According to r2SCAN meta-GGA, a Ga atom (bonded to 5 O; 3.37 Å from the defect) at an O vacancy (charge +2; the missing O was bonded to 2 In and 1 Zn; nearest metals Zn at 2.1 Å, In at 2.2 Å, In at 2.4 Å, Ga at 3.1 Å and Ga at 3.4 Å) in amorphous InGaZnO4 (remark: such values missed their lab check; a learned potential made the glass; the sign means little, as η is near 1) has a gallium-71 quadrupolar coupling C_Q of -10.3 MHz and a quadrupolar asymmetry of 0.99. According to HSE06 ΔSCF on r2SCAN+rVV10 geometries, an O atom (in a molecule with no bond to the surface; bonded to C; accepting an H bond from O) of intact adsorbed acetic acid on α-cristobalite SiO$_{2}$(101) surface with 2.4 OSi(CH3)3 and 2.4 OH groups per nm² (adsorbed at an areal density of 0.61/nm²) (remark: its lab check passed, but had no case like this; one of several forms of this termination; at best metastable, as a reacted form is lower) has an O 1s core-electron binding energy (CEBE) from the adsorbate-free substrate's vacuum level on a scale anchored to one measured line of 537.11 eV and a XPS chemical shift of O 1s from the substrate component of -0.12 eV. At the HSE06 hybrid DFT level, a Ru atom occupying a Hf lattice site in monoclinic HfO$_{2}$ (net spin moment: 3 μB for charge +1, 2 μB for charge 0) (remark: the host also self-traps holes; such barriers missed their lab check, and real ones can be far lower) shows a height of the crossing point above the initial-state minimum in the configuration coordinate diagram, hole capture at q = 0 of 0.37 eV and a ΔE$_{b}$ for h⁺ capture (Marcus), initial charge state 0 of 0.30 eV. At the harmonic transition-state theory on rev-vdW-DF2 level, the dissociation step *MoO(C$_{6}$H$_{6}$) → *MoO + *C$_{6}$H$_{6}$ on the (110) facet of Mo (remark: this method missed its lab check on barriers; the saddle has no imaginary mode on a rigid slab) shows a base-10 logarithm of the forward reaction rate constant in s⁻¹ at 200 °C of 6.1, a base-10 logarithm of the forward reaction rate constant in s⁻¹ at 300 °C of 7.3, a base-10 logarithm of the forward reaction rate constant in s⁻¹ at 400 °C of 8.1 and a log10 k$_{b}$ (s⁻¹ per site, unit coverages) at 300 °C of 9.7.